{"compound": "InGaZnO4 (amorphous, quench rate = 270 K/ps)", "system": "O atom (bonded to 1 Ga and 3 Zn at 1.92 to 2.31 Å), quenched sample no. 8, free of defects", "method": "LAK on r²SCAN geometries", "remark": "such values missed their lab check; a learned potential made the glass", "C_Q (e²qQ/h) of ¹⁷O [MHz]": -2.78}
{"compound": "Ca interstitial in a-Si3N4", "system": "net charge +2, Fermi energy at midgap, cell average over ground-state sites", "method": "r²SCAN+rVV10 on r²SCAN geometries", "remark": "not checked against measurements; a learned potential made the glass; the guest binds to a flaw of the glass in some cells", "dissolution energy relative to bulk Ca [eV]": -1.63, "E_sol vs. isolated Ca atom [eV]": -3.86}
{"compound": "gas-phase dissociative electron attachment e⁻ + SnCl3(OiPr) → SnCl2(OiPr)⁻ + Cl", "method": "r²SCAN-D4//ωB97X-D3(BJ)", "remark": "not checked against measurements", "thermochemical threshold at 0 K [eV]": -0.18}
{"compound": "interstitial H in amorphous In-Ga-Zn oxide (In:Ga:Zn = 2:3:1)", "system": "174-atom sample no. 5, Fermi level at the conduction band minimum, against ½H2", "method": "DD-PBE0", "remark": "a learned potential made the glass; the activation energy is too high, to judge by measurements", "formation energy of the most stable site plus percolation barrier for migration, charge +1 [eV]": 0.88}